Simulation summary

Compound	Space group	System	Method	Ionization energy [eV]
CdInAlO4	R3m	(11-20) surface, 6.7 Å film	GGA-PBE	6.0